Computed values

According to r²SCAN+rVV10, Cs₂CaTe₂ [Cmc2₁] has a magnetic moment of 0.00 Bohr magnetons per atom. At the optB86b-vdW level, Ge₃Te₄ [R3̄m] shows a magnetic moment of 0.00 Bohr magnetons per atom. At the r²SCAN+rVV10 level, PtSiS [Pbca] shows a magnetic moment of 0.00 Bohr magnetons per atom. According to DFT (r2SCAN), Li₃CdGeP₃ [Cc] has a magnetic moment of 0.00 Bohr magnetons per atom. At the hybrid DFT (HSE06) level, ThOS [P4/nmm] shows a magnetic moment of 0.00 Bohr magnetons per atom. According to DFT (r2SCAN), Co₅Ga₈ [I4₁/a] has a magnetic moment of 0.00 Bohr magnetons per atom. At the DFT (r2SCAN) level, CaMgSn [F4̄3m] shows a magnetic moment of 0.00 Bohr magnetons per atom. At the r²SCAN+rVV10 level, KMgHF₂ [P2/m] shows a magnetic moment of 0.00 Bohr magnetons per atom. According to DFT (r2SCAN), perovskite NaSbO3 [Pnma] has a magnetic moment of 0.00 Bohr magnetons per atom. According to r²SCAN+rVV10, CaPb₄Se₅ [P4/nmm] has a magnetic moment of 0.00 Bohr magnetons per atom. At the r²SCAN+U level, Na₆MgAl₄CrO₁₂ [Pc] (remark: the magnetic order is undecided) shows a magnetic moment of 0.08 Bohr magnetons per atom. At the DFT (r2SCAN) level, RuPtAl₂ [P4/mmm] shows a magnetic moment of 0.00 Bohr magnetons per atom. At the DFT (r2SCAN) level, KIrO₂ [P6₃/mmc] shows a magnetic moment of 0.00 Bohr magnetons per atom. According to r²SCAN+U, ordered Ba₀.₂₅Sr₀.₇₅MnO₃ [R3̄m] has a magnetic moment of 0.00 Bohr magnetons per atom. According to r²SCAN+rVV10, MgSnAs₂ [P4̄m2] has a magnetic moment of 0.00 Bohr magnetons per atom. At the DFT (r2SCAN) level, YZr2B6 [P6/mmm] shows a magnetic moment of 0.00 Bohr magnetons per atom.